Relaxed structures from a DFT study of B on N's site at the perfect screw dislocation in BN (F-43m)

They can include metastable forms and reference structures, such as a clean host or a free molecule. Learned potentials proposed many of the starting structures, and made any amorphous part.

The defect in the dipole's cell (B289N287, charge -1, net moment 1 μB), relaxed in r2SCAN:
576
Lattice="13.5706 -12.5353 1.2763 13.1723 12.5353 -1.2763 0 0 10.2107" pbc="T T T"
N 7.886 5.994 -0.599
B 9.377 6.502 -0.474
N 10.879 3.886 -0.35
N 16.785 6.029 -0.361
B 18.266 6.553 -0.438
N 9.379 8.049 -0.45
N 15.318 3.93 -0.276
B 12.356 4.419 -0.309
B 16.79 4.466 -0.333
N 12.348 5.983 -0.334
B 13.822 6.519 -0.311
N 13.816 8.083 -0.286
B 10.854 8.58 -0.338
B 15.285 8.62 -0.281
N 10.855 10.134 -0.253
N 13.872 1.822 -0.156
B 15.334 2.361 -0.192
N 15.267 10.187 -0.202
B 12.306 10.678 -0.172
N 12.468 -0.292 0.032
B 9.504 0.193 0.011
B 25.107 0.224 -0.002
B 2.742 0.284 0.021
B 13.911 0.251 -0.017
B 16.926 -1.794 0.201
N 8.15 -0.386 0.245
B 7.047 0.387 0.244
N 2.708 1.851 0.166
N 11.043 -2.401 0.253
B 4.158 2.398 0.251
N 4.16 3.952 0.342
B 19.951 -3.889 0.525
N 19.954 -2.316 0.498
B 8.082 -1.86 0.479
N 7.129 1.864 0.508
B 22.035 2.352 0.48
N 22.028 3.913 0.506
B 5.638 4.477 0.461
B 7.133 6.536 0.61
N 20.561 1.907 0.74
B 6.575 -3.901 0.762
N 6.572 -2.337 0.811
B 21.476 -1.833 0.802
B 8.649 2.331 0.795
N 8.641 3.893 0.767
B 19.012 4.472 0.81
N 10.124 5.97 0.848
N 19.014 6.028 0.79
N 5.089 -4.42 0.86
N 17.532 3.953 0.93
B 10.13 4.411 0.868
B 11.603 6.5 0.922
B 16.041 6.541 0.938
N 11.601 8.058 0.949
N 21.624 -0.374 1.005
B 20.522 0.417 1.009
B 17.542 2.382 1.016
N 13.102 3.904 0.998
B 14.574 4.441 0.991
N 14.567 6.006 0.964
N 16.034 8.107 0.962
B 13.068 8.597 1.002
B 3.551 -1.808 1.081
N 11.659 1.797 1.081
N 16.078 1.846 1.105
B 13.12 2.336 1.08
N 13.057 10.16 1.082
B 14.51 10.704 1.118
N 25.857 -0.291 1.241
B 16.111 0.274 1.246
N 10.286 -0.32 1.344
N 14.659 -0.266 1.3
N 3.498 -0.235 1.251
B 19.109 -0.186 1.269
B 11.714 0.222 1.267
B 22.926 0.196 1.252
B 0.548 0.254 1.29
B 4.921 0.323 1.332
B 14.703 -1.833 1.434
N 11.87 -10.736 1.466
B 13.32 -10.196 1.469
N 13.245 -2.376 1.471
B 10.295 -1.88 1.526
N 4.906 1.878 1.525
N 13.303 -8.629 1.552
B 14.768 -8.091 1.559
N 14.761 -6.531 1.588
B 11.799 -6.033 1.631
B 16.234 -5.993 1.614
N 11.793 -4.475 1.604
N 16.223 -4.439 1.593
B 13.262 -3.938 1.551
B 17.698 -3.903 1.638
N 17.676 -2.356 1.573
N 22.822 1.789 1.594
B 10.331 -8.117 1.685
N 10.324 -6.558 1.705
N 8.834 -2.42 1.701
B 19.171 -1.862 1.694
B 6.366 2.41 1.71
N 19.212 -6.51 1.762
B 8.827 -3.952 1.772
N 6.388 3.944 1.786
B 7.33 -6.001 1.945
N 20.705 -4.449 1.885
B 21.256 4.438 1.87
N 7.33 -4.444 1.954
N 19.76 3.944 2.036
B 7.886 4.439 1.956
N 7.886 5.991 1.955
B 22.203 -3.949 2.061
N 22.216 -2.424 2.134
B 19.746 2.392 2.096
B 9.377 6.5 2.079
B 18.266 6.551 2.115
N 9.379 8.046 2.104
B 4.337 -3.899 2.196
B 5.786 -1.796 2.246
N 9.426 1.778 2.23
N 10.879 3.885 2.202
B 12.355 4.418 2.243
B 16.79 4.463 2.218
N 12.348 5.982 2.219
N 16.785 6.027 2.191
B 13.822 6.518 2.241
B 10.854 8.578 2.215
N 4.318 -2.327 2.277
B 23.672 -1.878 2.305
N 18.279 1.866 2.292
B 10.896 2.315 2.282
N 15.318 3.928 2.277
N 13.816 8.082 2.267
B 15.285 8.62 2.272
N 10.853 10.132 2.301
N 13.871 1.82 2.397
B 15.333 2.359 2.359
N 15.267 10.187 2.351
B 12.305 10.677 2.382
N 1.303 -0.263 2.527
N 23.682 -0.32 2.487
N 5.696 -0.206 2.532
B 13.91 0.25 2.537
N 12.468 -0.293 2.585
N 16.82 -0.259 2.599
B 9.504 0.193 2.564
B 18.24 0.238 2.559
B 25.096 0.223 2.564
B 2.741 0.283 2.575
N 14.077 -10.712 2.705
B 15.528 -10.169 2.742
B 12.497 -1.859 2.724
N 2.708 1.85 2.72
B 11.1 -10.216 2.822
N 15.516 -8.606 2.826
N 14.005 -4.456 2.84
B 15.474 -3.92 2.835
N 11.042 -2.402 2.806
N 15.447 -2.36 2.759
B 16.905 -1.824 2.755
N 8.15 -0.387 2.798
B 7.047 0.387 2.797
B 4.158 2.398 2.804
N 11.084 -8.644 2.902
B 12.552 -8.114 2.862
B 16.984 -8.066 2.882
N 12.544 -6.552 2.887
N 16.981 -6.512 2.913
B 14.015 -6.016 2.864
B 11.048 -3.958 2.892
N 4.159 3.951 2.895
B 9.573 -6.035 3.028
B 18.462 -5.984 2.992
N 9.572 -4.485 3.006
N 18.457 -4.433 2.977
B 8.082 -1.861 3.032
B 22.018 2.321 3.026
B 5.638 4.475 3.015
B 19.95 -3.918 3.088
N 19.945 -2.376 3.053
N 7.129 1.863 3.061
N 22.011 3.891 3.059
N 8.083 -6.539 3.153
B 7.134 6.53 3.166
B 6.575 -3.902 3.314
B 21.454 -1.864 3.35
N 20.497 1.856 3.303
B 8.65 2.331 3.348
N 8.641 3.892 3.321
N 19.013 6.024 3.342
N 5.088 -4.421 3.413
N 6.572 -2.337 3.364
B 10.13 4.411 3.421
B 19.011 4.466 3.36
N 10.124 5.969 3.402
B 20.381 0.357 3.48
N 17.532 3.947 3.481
B 14.574 4.44 3.543
N 14.567 6.006 3.516
B 11.603 6.499 3.475
B 16.041 6.541 3.49
N 11.601 8.057 3.502
N 16.034 8.106 3.514
B 3.551 -1.809 3.633
N 21.512 -0.395 3.57
N 11.658 1.796 3.634
B 13.12 2.336 3.633
B 17.536 2.38 3.566
N 13.102 3.904 3.551
B 13.069 8.596 3.555
N 13.057 10.159 3.634
N 16.074 1.844 3.659
B 14.511 10.703 3.671
N 25.854 -0.292 3.797
N 3.498 -0.236 3.804
B 11.713 0.222 3.82
B 22.863 0.186 3.81
B 0.547 0.253 3.844
B 16.09 0.27 3.814
N 10.286 -0.321 3.896
N 14.651 -0.269 3.861
N 19.045 -0.234 3.889
B 4.922 0.323 3.885
N 11.867 -10.737 4.023
B 13.319 -10.197 4.024
N 13.243 -2.378 4.026
B 14.698 -1.837 3.99
N 13.302 -8.63 4.106
B 14.768 -8.092 4.113
N 14.761 -6.53 4.141
N 16.226 -4.435 4.146
B 13.26 -3.941 4.104
N 17.68 -2.342 4.117
B 10.295 -1.881 4.079
N 22.797 1.774 4.147
N 4.906 1.878 4.078
B 10.326 -8.127 4.236
B 11.797 -6.037 4.184
B 16.235 -5.993 4.167
N 11.791 -4.478 4.158
B 17.704 -3.903 4.191
B 19.154 -1.805 4.156
N 10.319 -6.565 4.258
N 19.212 -6.514 4.317
B 8.827 -3.953 4.324
N 8.834 -2.421 4.254
B 6.366 2.41 4.263
N 6.388 3.944 4.34
N 20.706 -4.458 4.44
B 21.254 4.432 4.421
B 7.329 -6.004 4.497
N 7.329 -4.446 4.506
B 7.886 4.438 4.511
N 7.887 5.99 4.509
B 22.203 -3.954 4.615
N 19.76 3.939 4.588
B 9.378 6.499 4.633
B 4.337 -3.9 4.748
N 22.212 -2.426 4.685
B 19.741 2.393 4.652
N 16.785 6.026 4.743
B 18.266 6.55 4.666
N 9.379 8.046 4.657
N 4.319 -2.328 4.83
B 5.787 -1.796 4.799
N 9.426 1.777 4.783
N 18.276 1.871 4.849
B 10.896 2.315 4.836
N 10.879 3.885 4.755
N 15.317 3.928 4.829
B 12.355 4.418 4.796
B 16.789 4.463 4.77
N 12.348 5.982 4.771
B 13.823 6.518 4.794
N 13.816 8.082 4.819
B 10.854 8.577 4.768
B 15.285 8.62 4.824
B 23.669 -1.882 4.856
B 15.33 2.361 4.913
N 10.852 10.132 4.852
N 15.268 10.187 4.903
B 12.304 10.676 4.933
N 23.661 -0.324 5.033
N 13.87 1.821 4.951
N 1.303 -0.264 5.079
N 12.465 -0.293 5.139
N 5.697 -0.206 5.084
N 16.855 -0.243 5.137
B 9.504 0.193 5.117
B 13.906 0.25 5.093
B 25.086 0.221 5.111
B 2.741 0.283 5.127
B 18.291 0.309 5.063
N 14.076 -10.713 5.259
B 15.528 -10.169 5.295
N 15.455 -2.353 5.311
B 12.496 -1.86 5.278
B 16.916 -1.812 5.306
B 7.047 0.387 5.35
N 2.708 1.851 5.272
B 11.091 -10.224 5.372
N 15.516 -8.606 5.379
B 12.55 -8.117 5.414
B 16.984 -8.066 5.435
N 12.542 -6.554 5.439
B 14.016 -6.016 5.416
N 14.007 -4.455 5.392
B 11.047 -3.959 5.445
B 15.478 -3.916 5.388
N 11.042 -2.403 5.359
N 8.15 -0.387 5.35
B 4.158 2.398 5.357
N 4.16 3.952 5.448
N 11.076 -8.651 5.455
N 16.982 -6.509 5.466
B 18.464 -5.982 5.544
N 18.459 -4.426 5.527
B 9.571 -6.038 5.58
N 9.572 -4.487 5.558
B 19.949 -3.905 5.63
N 19.946 -2.348 5.585
B 8.082 -1.861 5.585
N 7.13 1.863 5.614
B 22.018 2.322 5.579
N 22.011 3.89 5.612
B 5.638 4.477 5.567
N 8.082 -6.544 5.705
B 7.133 6.536 5.717
B 6.575 -3.903 5.867
N 6.572 -2.338 5.917
B 21.455 -1.863 5.904
N 20.503 1.858 5.859
B 8.65 2.331 5.902
N 8.641 3.892 5.874
B 19.011 4.469 5.913
N 19.014 6.025 5.894
N 5.088 -4.421 5.965
N 17.531 3.951 6.033
B 10.131 4.411 5.974
N 10.124 5.969 5.954
B 11.604 6.499 6.027
B 16.041 6.542 6.042
N 21.523 -0.39 6.13
B 20.416 0.381 6.121
B 17.533 2.392 6.123
N 13.102 3.904 6.104
B 14.574 4.441 6.096
N 14.567 6.006 6.069
N 11.601 8.057 6.054
N 16.034 8.107 6.066
B 13.07 8.596 6.107
B 3.552 -1.809 6.185
N 11.658 1.797 6.186
N 16.075 1.848 6.211
B 13.119 2.337 6.186
N 13.059 10.16 6.185
B 14.512 10.703 6.222
N 25.849 -0.293 6.346
N 10.285 -0.321 6.449
N 14.66 -0.266 6.407
N 3.499 -0.235 6.356
N 19.064 -0.21 6.395
B 11.712 0.222 6.373
B 22.875 0.189 6.366
B 0.545 0.253 6.394
B 4.922 0.323 6.437
B 16.106 0.277 6.363
B 14.703 -1.833 6.542
N 11.861 -10.74 6.574
B 13.317 -10.198 6.575
N 13.246 -2.377 6.578
B 10.295 -1.881 6.632
N 4.907 1.879 6.631
N 13.3 -8.631 6.658
B 14.768 -8.091 6.665
N 14.762 -6.529 6.693
B 11.797 -6.037 6.737
B 16.237 -5.991 6.72
N 11.792 -4.477 6.71
N 16.229 -4.43 6.698
B 13.262 -3.939 6.657
B 17.708 -3.897 6.743
N 17.687 -2.331 6.664
B 19.158 -1.794 6.695
N 22.801 1.775 6.698
B 10.325 -8.128 6.789
N 10.319 -6.566 6.811
N 8.834 -2.421 6.806
B 6.366 2.411 6.815
N 19.213 -6.51 6.869
B 8.827 -3.953 6.877
N 6.389 3.945 6.892
B 7.329 -6.004 7.049
N 20.704 -4.447 6.989
B 21.256 4.435 6.976
N 7.329 -4.446 7.059
N 19.761 3.945 7.141
B 7.886 4.44 7.062
N 7.886 5.994 7.061
B 22.203 -3.95 7.167
N 22.211 -2.422 7.237
B 19.738 2.404 7.214
B 9.378 6.502 7.185
B 18.266 6.552 7.219
N 9.38 8.048 7.208
B 4.338 -3.899 7.301
N 9.426 1.778 7.336
N 10.879 3.886 7.308
B 12.356 4.419 7.349
B 16.789 4.469 7.324
N 12.348 5.982 7.324
N 16.785 6.03 7.295
B 13.823 6.519 7.347
B 10.856 8.578 7.319
N 4.319 -2.327 7.382
B 23.671 -1.88 7.408
B 5.787 -1.796 7.351
N 18.277 1.881 7.396
B 10.896 2.316 7.388
N 15.317 3.931 7.381
N 13.816 8.083 7.372
B 15.285 8.62 7.377
N 10.857 10.132 7.402
N 13.871 1.822 7.502
B 15.332 2.363 7.467
N 15.268 10.187 7.455
B 12.309 10.677 7.484
N 1.305 -0.263 7.629
N 23.664 -0.323 7.586
N 5.697 -0.206 7.637
B 13.909 0.251 7.644
B 18.293 0.315 7.598
N 12.466 -0.292 7.689
N 16.856 -0.237 7.675
B 9.504 0.193 7.67
B 25.09 0.222 7.663
B 2.742 0.284 7.678
N 14.075 -10.713 7.81
B 15.528 -10.169 7.847
B 12.498 -1.859 7.83
N 2.709 1.851 7.824
B 11.092 -10.223 7.925
N 15.516 -8.605 7.931
N 14.009 -4.453 7.945
B 15.481 -3.913 7.941
N 11.043 -2.402 7.911
N 15.459 -2.35 7.862
B 16.92 -1.804 7.858
N 8.15 -0.387 7.903
B 7.047 0.387 7.902
B 4.159 2.399 7.909
N 11.077 -8.65 8.007
B 12.55 -8.117 7.966
B 16.985 -8.064 7.988
N 12.543 -6.553 7.992
N 16.983 -6.507 8.018
B 14.017 -6.015 7.969
B 11.048 -3.958 7.997
N 4.16 3.953 8
B 9.572 -6.037 8.133
B 18.464 -5.977 8.097
N 9.572 -4.486 8.111
N 18.46 -4.419 8.079
N 19.945 -2.337 8.138
B 8.082 -1.861 8.137
B 22.019 2.327 8.137
B 5.638 4.478 8.119
B 19.949 -3.894 8.182
N 7.129 1.864 8.166
N 22.014 3.895 8.165
N 8.083 -6.542 8.257
B 7.133 6.539 8.269
B 6.575 -3.902 8.419
N 20.508 1.865 8.409
N 8.641 3.893 8.426
N 19.014 6.03 8.446
N 5.089 -4.42 8.517
N 6.572 -2.337 8.469
B 21.456 -1.856 8.463
B 8.65 2.332 8.454
B 10.131 4.412 8.526
B 19.012 4.476 8.468
N 10.124 5.97 8.506
N 17.531 3.961 8.583
B 14.574 4.441 8.649
N 14.567 6.007 8.622
B 11.604 6.5 8.58
B 16.041 6.542 8.596
N 11.601 8.059 8.607
N 16.034 8.107 8.619
B 3.552 -1.808 8.738
N 21.523 -0.383 8.69
B 20.409 0.385 8.676
N 11.659 1.797 8.739
B 13.12 2.337 8.739
B 17.537 2.404 8.676
N 13.102 3.905 8.657
B 13.069 8.597 8.66
N 13.058 10.16 8.738
N 16.076 1.852 8.762
B 14.511 10.704 8.775
N 25.861 -0.292 8.893
N 3.499 -0.235 8.908
N 19.05 -0.192 8.89
B 11.713 0.223 8.925
B 22.881 0.195 8.926
B 0.551 0.254 8.944
B 16.105 0.277 8.914
N 10.286 -0.32 9.002
N 14.655 -0.264 8.953
B 4.922 0.323 8.989
N 11.864 -10.739 9.125
B 13.318 -10.197 9.127
N 13.246 -2.376 9.129
B 14.704 -1.831 9.094
N 13.302 -8.63 9.21
B 14.769 -8.09 9.217
N 14.763 -6.528 9.246
B 13.263 -3.938 9.209
N 17.688 -2.322 9.216
B 10.295 -1.88 9.184
B 19.15 -1.764 9.245
N 4.906 1.879 9.183
B 10.326 -8.126 9.342
B 11.798 -6.036 9.289
B 16.238 -5.988 9.272
N 11.793 -4.476 9.262
N 16.23 -4.427 9.251
B 17.71 -3.889 9.296
N 22.81 1.781 9.25
N 10.32 -6.563 9.363
N 19.213 -6.507 9.421
B 8.827 -3.952 9.429
N 8.834 -2.42 9.358
B 6.366 2.411 9.368
N 6.388 3.945 9.444
N 20.705 -4.441 9.541
B 21.26 4.443 9.53
B 7.33 -6.001 9.602
N 7.33 -4.444 9.611
B 7.886 4.44 9.614
B 22.205 -3.946 9.719
N 19.767 3.955 9.692
N 22.219 -2.421 9.786
B 19.751 2.413 9.771
B 4.337 -3.899 9.854
N 4.319 -2.327 9.935
B 5.787 -1.795 9.904
N 9.426 1.778 9.888
N 18.28 1.908 9.933
B 10.896 2.316 9.941
B 23.68 -1.877 9.957
N 23.7 -0.32 10.125
B 18.298 0.353 10.137
N 1.304 -0.263 10.183
N 5.697 -0.206 10.189
N 16.838 -0.23 10.211
N 14.078 -10.712 10.361
B 15.529 -10.168 10.399
N 15.459 -2.35 10.415
B 12.498 -1.858 10.382
B 11.097 -10.22 10.478
N 15.517 -8.604 10.483
B 12.551 -8.115 10.519
B 16.985 -8.064 10.54
N 12.544 -6.551 10.544
B 14.017 -6.015 10.521
N 14.008 -4.453 10.497
B 11.048 -3.957 10.55
B 15.48 -3.913 10.493
N 11.081 -8.647 10.559
N 16.983 -6.507 10.571
B 18.465 -5.976 10.648
N 18.46 -4.418 10.631
B 9.574 -6.033 10.686
N 9.573 -4.484 10.663
N 8.085 -6.536 10.81
